According to r2SCAN, CaCuTeF (P4/nmm) has an electron band mass of 1.76 m0.